First-principles data

Crystal  Symmetry  Case  Functional  Remark  Result
Cd4Zn3HgSe4Te4  Cm, No. 8  -  DFT (PBEsol)  -  energy of mixing from CdZnSeTe and CdHgSeTe in the R3m structure -2.950 meV/atom
CsC2N5  C2/c, No. 15  Ge at the C position (3-fold site), 12.5% Ge substitution  DFT (r2SCAN)  -  lattice constant a 8.422 Å; lattice constant b 11.48 Å; lattice constant c 6.944 Å; mean distance from the doped site to its 3 nearest neighbours 1.823 Å; change in volume per atom 3.836 %
SrMoN3  P1, No. 1  vanadium at the Mo position (site 1 of 2), sublattice concentration 1/6  hybrid DFT (HSE06)  -  lattice constant a 3.658 Å; lattice constant b 6.279 Å; lattice constant c 6.589 Å; mean distance from the doped site to its 5 nearest neighbours 1.899 Å; change in volume per atom -0.457 %
K2MgC2O6  R-3m, No. 166  neutral Mg monovacancy, 44-site supercell  DFT-LDA  doubtful: the moment doesn't fit the electron count, so bands are partly filled on this k-mesh  net spin moment of the cell 1.364 μB; largest spin moment on one atom 0.073 μB
Y4InGa3Al8  I4/mmm, No. 139  -  DFT (r2SCAN)  -  density 4.765 g/cm³; mean distance to the nearest neighbour 2.954 Å; lattice constant a 8.537 Å; lattice constant c 8.565 Å; mean distance from Ga to its 12 nearest neighbours 3.007 Å; mean distance from In to its 12 nearest neighbours 3.067 Å
TiMo3N4  P6_3/mmc, No. 194  -  DFT (PBEsol)  -  bulk modulus 358 GPa
Ni9ZnGa2  P4/mmm, No. 123  -  DFT (r2SCAN)  -  lattice constant a 3.539 Å; lattice constant c 10.60 Å
WMo2AlN4  P3m1, No. 156  neutral N monovacancy (next to 1 Mo and 3 W), 32-site supercell  DFT (PBEsol)  -  density of states within about 0.4 eV of the Fermi level 0.490 states/eV per atom
Cu2CrGaO4  C2/m, No. 12  Zn at the Cu position, sublattice concentration 1/8  DFT (PBEsol)  -  net spin moment of the cell 0.906 μB; largest spin moment on one atom 2.485 μB
Ga3Al2N2P3  Cm, No. 8  (010) surface, d_slab = 3.6 Å  HISS  -  computed smallest direct gap 3.594 eV
Pt2Ni3  I4/mmm, No. 139  (110) surface, d_slab = 5.7 Å  r2SCAN+rVV10  -  work function 5.27 eV
SrZn4Ge3  P4/mmm, No. 123  neutral Zn self-interstitial, 32-site supercell  DFT (r2SCAN)  -  largest shift of a host atom 0.123 Å